{"formula": "amorphous InGaZnO_x (In/Ga/Zn molar ratio 10/1/1)", "case": "O atom (bonded to 3 In; 3.99 Å from the defect) at an O vacancy (charge +2; the missing O was bonded to 2 In and 1 Zn; nearest metals Zn at 2.2 Å, In at 2.3 Å, In at 2.9 Å, Ga at 3.0 Å and In at 3.6 Å)", "xc": "DFT (r2SCAN)", "remark": "such values missed their lab check; a learned potential made the glass", "C_Q(¹⁷O) [MHz]": 4.14, "η_Q": 0.81}
{"formula": "amorphous indium-zinc oxide (5:1 In:Zn)", "case": "O atom (bonded to 4 In at 2.11 to 2.46 Å), defect-free, melt-quenched sample 4", "xc": "LAK on r2SCAN geometries", "remark": "such values missed their lab check; a learned potential made the glass", "C_Q(¹⁷O) [MHz]": 3.28}
{"formula": "amorphous indium-gallium oxide (1:1 In:Ga)", "case": "O atom (bonded to 3 In and 1 Ga; 3.20 Å from the defect) at an O vacancy holding one H (charge +1; as H on metal; the missing O was bonded to 1 In and 2 Ga; nearest metals Ga at 1.6 Å, In at 2.2 Å, Ga at 2.8 Å, In at 3.4 Å and Ga at 3.6 Å)", "xc": "DFT (r2SCAN)", "remark": "such values missed their lab check; a learned potential made the glass; includes a lasting rearrangement of the glass", "C_Q(¹⁷O) [MHz]": -2.42, "η_Q": 0.43}
{"formula": "amorphous gallium-zinc oxide (5:1 Ga:Zn)", "case": "O atom (bonded to 2 Ga and 1 Zn; 2.42 Å from the defect) at interstitial H (charge +1; as a hydroxyl; nearest metals Ga at 2.5 Å, Ga at 2.5 Å, Ga at 2.8 Å, Zn at 3.1 Å and Zn at 3.3 Å)", "xc": "DFT (r2SCAN)", "remark": "such values missed their lab check; a learned potential made the glass", "C_Q(¹⁷O) [MHz]": 5.72, "η_Q": 0.20}
{"formula": "amorphous Ga-Zn oxide (Ga:Zn = 1:1)", "case": "O atom (bonded to 2 Ga and 1 Zn; 3.99 Å from the defect) at interstitial H (charge -1; as a hydroxyl; nearest metals Ga at 2.5 Å, Zn at 2.6 Å, Zn at 2.8 Å, Zn at 2.8 Å and Ga at 3.1 Å)", "xc": "LAK on r2SCAN geometries", "remark": "such values missed their lab check; a learned potential made the glass; metals trap two of the electrons; includes a lasting rearrangement of the glass", "C_Q(¹⁷O) [MHz]": 4.27}
{"formula": "amorphous Ga-Zn oxide (Ga:Zn = 1:5)", "case": "O atom (bonded to 1 Ga and 2 Zn at 1.81 to 1.99 Å), defect-free, quenched sample 6", "xc": "r2SCAN with semicore states", "remark": "such values missed their lab check; a learned potential made the glass", "C_Q(¹⁷O) [MHz]": 5.27}
{"formula": "amorphous indium-zinc oxide (1:1 In:Zn)", "case": "O atom (bonded to 2 In and 1 Zn at 1.98 to 2.06 Å), defect-free, melt-quenched sample 7", "xc": "r2SCAN with semicore states", "remark": "such values missed their lab check; a learned potential made the glass", "C_Q(¹⁷O) [MHz]": 5.40}
{"formula": "amorphous In-Ga-Zn oxide (In:Ga:Zn = 2:3:1)", "case": "O atom (bonded to 1 In and 2 Ga at 1.86 to 2.24 Å), defect-free, quenched sample 4", "xc": "LAK on r2SCAN geometries", "remark": "such values missed their lab check; a learned potential made the glass", "C_Q(¹⁷O) [MHz]": 5.36}
{"formula": "amorphous In-Ga oxide (In:Ga = 1:5)", "case": "O atom (bonded to 3 Ga; 2.55 Å from the defect) at an O vacancy holding one H (charge +1; as H on metal; the missing O was bonded to 1 In and 2 Ga; nearest metals Ga at 1.7 Å, In at 2.2 Å, Ga at 2.8 Å, Ga at 3.0 Å and Ga at 3.3 Å)", "xc": "DFT (r2SCAN)", "remark": "such values missed their lab check; a learned potential made the glass; includes a lasting rearrangement of the glass", "C_Q(¹⁷O) [MHz]": 4.63, "η_Q": 0.54}
{"formula": "In2O3 (amorphous)", "case": "O atom (bonded to 4 In; 3.28 Å from the defect) at interstitial H (charge +1; as a hydroxyl; nearest metals In at 2.6 Å, In at 2.7 Å, In at 3.1 Å, In at 3.3 Å and In at 3.4 Å)", "xc": "LAK on r2SCAN geometries", "remark": "such values missed their lab check; a learned potential made the glass; includes a lasting rearrangement of the glass", "C_Q(¹⁷O) [MHz]": -1.67}
{"formula": "amorphous In-Ga-Zn oxide (In:Ga:Zn = 2:1:3)", "case": "O atom (bonded to 1 In, 1 Ga and 2 Zn; 3.21 Å from the defect) at interstitial H (charge +1; as a hydroxyl; nearest metals Zn at 2.4 Å, Zn at 2.5 Å, In at 2.5 Å, Ga at 2.7 Å and In at 2.7 Å)", "xc": "HSE06 on r2SCAN geometries", "remark": "such values missed their lab check; a learned potential made the glass; includes a lasting rearrangement of the glass", "C_Q(¹⁷O) [MHz]": 1.67}
{"formula": "amorphous InGaZnO_x (In/Ga/Zn molar ratio 1/3/2)", "case": "O atom (bonded to 2 In, 1 Ga and 1 Zn; 3.12 Å from the defect) at interstitial H (charge -1; as H on metal; nearest metals Zn at 1.8 Å, In at 2.0 Å, Zn at 2.0 Å, Ga at 3.1 Å and Zn at 3.6 Å)", "xc": "HSE06 on r2SCAN geometries", "remark": "such values missed their lab check; a learned potential made the glass; usually not the lowest form at this charge; includes a lasting rearrangement of the glass", "C_Q(¹⁷O) [MHz]": 2.61}
{"formula": "amorphous indium-zinc oxide (1:3 In:Zn)", "case": "O atom (bonded to 2 In and 3 Zn; to 2 In and 2 Zn without the defect; 3.81 Å from the defect) at an O vacancy with one H 2.1 Å away (charge -1; as H on metal; the missing O was bonded to 2 In and 2 Zn; the metals nearest to the vacant site are Zn at 1.7 Å, In at 2.0 Å, Zn at 2.3 Å, In at 2.6 Å and Zn at 2.6 Å)", "xc": "HSE06 on r2SCAN geometries", "remark": "such values missed their lab check; a learned potential made the glass; it may ionize in a larger cell; metals trap two of the electrons, and in HSE06 such forms are almost never as stable as charge +1", "C_Q(¹⁷O) [MHz]": -1.98}
{"formula": "amorphous In-Ga oxide (In:Ga = 1:2)", "case": "O atom (bonded to 1 In and 2 Ga; 3.62 Å from the defect) at interstitial H (charge -1; as H on metal; nearest metals Ga at 1.8 Å, In at 2.0 Å, In at 2.1 Å, Ga at 3.0 Å and Ga at 3.6 Å)", "xc": "LAK on r2SCAN geometries", "remark": "such values missed their lab check; a learned potential made the glass; usually not the lowest form at this charge", "C_Q(¹⁷O) [MHz]": 4.82}
{"formula": "amorphous gallium-zinc oxide (2:1 Ga:Zn)", "case": "O atom (bonded to 3 Ga; 3.26 Å from the defect) at interstitial H (charge -1; as a hydroxyl; nearest metals Zn at 2.4 Å, Ga at 2.4 Å, Ga at 2.4 Å, Zn at 2.5 Å and Ga at 2.6 Å)", "xc": "HSE06 on r2SCAN geometries", "remark": "such values missed their lab check; a learned potential made the glass; metals trap two of the electrons; includes a lasting rearrangement of the glass", "C_Q(¹⁷O) [MHz]": 6.53}
{"formula": "amorphous In-Ga-Zn oxide (In:Ga:Zn = 1:3:6)", "case": "O atom (bonded to 4 Zn; 3.01 Å from the defect) at an O vacancy with one H 2.3 Å away (charge -1; as H on metal; the missing O was bonded to 1 Ga and 3 Zn; the metals nearest to the vacant site are Ga at 1.5 Å, Zn at 1.7 Å, Zn at 1.7 Å, Zn at 2.6 Å and In at 3.4 Å)", "xc": "DFT (r2SCAN)", "remark": "such values missed their lab check; a learned potential made the glass; metals trap two of the electrons, and in HSE06 such forms are almost never as stable as charge +1", "C_Q(¹⁷O) [MHz]": -1.45, "η_Q": 0.37}
{"formula": "amorphous InGaZnO_x (In/Ga/Zn molar ratio 5/1/3)", "case": "O atom (bonded to 1 In, 1 Ga and 1 Zn; 2.67 Å from the defect) at an O vacancy holding one H (charge +1; as H on metal; the missing O was bonded to 1 In, 1 Ga and 1 Zn; nearest metals Ga at 1.7 Å, Zn at 1.8 Å, In at 2.3 Å, Zn at 3.4 Å and In at 3.5 Å)", "xc": "LAK on r2SCAN geometries", "remark": "such values missed their lab check; a learned potential made the glass", "C_Q(¹⁷O) [MHz]": 3.93}
{"formula": "amorphous gallium-zinc oxide (1:2 Ga:Zn)", "case": "O atom (bonded to 1 Ga and 2 Zn at 1.82 to 1.98 Å), defect-free, melt-quenched sample 6", "xc": "LAK on r2SCAN geometries", "remark": "such values missed their lab check; a learned potential made the glass; the sign means little, as η is near 1", "C_Q(¹⁷O) [MHz]": 4.70}
{"formula": "amorphous InGaZnO_x (In/Ga/Zn molar ratio 5/1/6)", "case": "O atom (bonded to 2 In, 1 Ga and 1 Zn; 3.46 Å from the defect) at an O vacancy (charge +2; the missing O was bonded to 2 In and 1 Ga; nearest metals Ga at 1.8 Å, In at 2.4 Å, In at 2.6 Å, Zn at 3.2 Å and In at 3.5 Å)", "xc": "LAK on r2SCAN geometries", "remark": "such values missed their lab check; a learned potential made the glass", "C_Q(¹⁷O) [MHz]": -1.85}
{"formula": "amorphous In-Zn oxide (In:Zn = 1:5)", "case": "O atom (bonded to 4 Zn; 3.23 Å from the defect) at interstitial H (charge -1; as H on metal; nearest metals Zn at 1.6 Å, Zn at 1.7 Å, Zn at 2.9 Å, Zn at 3.2 Å and Zn at 3.2 Å)", "xc": "LAK on r2SCAN geometries", "remark": "such values missed their lab check; a learned potential made the glass; usually not the lowest form at this charge; includes a lasting rearrangement of the glass", "C_Q(¹⁷O) [MHz]": -2.24}
{"formula": "amorphous InGaZnO_x (In/Ga/Zn molar ratio 1/1/2)", "case": "O atom (bonded to 1 Ga and 2 Zn; 3.20 Å from the defect) at interstitial H (charge -1; as H on metal; nearest metals Zn at 1.6 Å, Zn at 1.9 Å, Ga at 2.5 Å, Zn at 2.6 Å and Ga at 3.0 Å)", "xc": "HSE06 on r2SCAN geometries", "remark": "such values missed their lab check; a learned potential made the glass; usually not the lowest form at this charge", "C_Q(¹⁷O) [MHz]": 4.23}
{"formula": "InGaZnO4 (amorphous, low density, 5.53 g/cm³)", "case": "O atom (bonded to 2 In and 1 Zn; 2.38 Å from the defect) at an O vacancy holding one H (charge -1; as H on metal; the missing O was bonded to 3 In and 1 Zn; nearest metals Zn at 2.1 Å, In at 2.3 Å, In at 2.5 Å, In at 2.5 Å and In at 2.8 Å)", "xc": "HSE06 on r2SCAN geometries", "remark": "such values missed their lab check; a learned potential made the glass; it may ionize in a larger cell; metals trap two of the electrons, and in HSE06 such forms are almost never as stable as charge +1", "C_Q(¹⁷O) [MHz]": 3.01}
{"formula": "amorphous InGaZnO_x (In/Ga/Zn molar ratio 3/2/1)", "case": "O atom (bonded to 2 In, 1 Ga and 1 Zn; 3.34 Å from the defect) at an O vacancy (charge +2; the missing O was bonded to 4 In; nearest metals In at 2.3 Å, In at 2.5 Å, In at 2.6 Å, In at 2.9 Å and In at 3.2 Å)", "xc": "LAK on r2SCAN geometries", "remark": "such values missed their lab check; a learned potential made the glass", "C_Q(¹⁷O) [MHz]": -2.48}
{"formula": "amorphous indium-zinc oxide (1:2 In:Zn)", "case": "O atom (bonded to 1 In and 3 Zn; to 1 In and 4 Zn without the defect; 2.95 Å from the defect) at interstitial H (charge -1; as a hydroxyl; nearest metals Zn at 2.7 Å, In at 2.7 Å, Zn at 2.8 Å, Zn at 3.1 Å and Zn at 3.1 Å)", "xc": "DFT (r2SCAN)", "remark": "such values missed their lab check; a learned potential made the glass; it may ionize in a larger cell; metals trap two of the electrons, and in HSE06 such forms are almost never as stable as charge +1; includes a lasting rearrangement of the glass", "C_Q(¹⁷O) [MHz]": 3.44, "η_Q": 0.45}